Simulation summary

When Al diffusion along the coincidence interface of Cu(111) with bcc Ta(110) (commensurate 14:10 supercell, rotated 10.2°, with Ta strained 3.1%/-2.7%) is calculated with r²SCAN (remark: this method missed its lab check; an idealized interface; may depend on the cell's width), the migration barrier of the pair of substitutional Al and a vacancy on Cu sites (along [-101]) is 1.19 eV and the migration barrier of the pair of substitutional Al and a vacancy on Cu sites (along [1-21]) is 1.19 eV.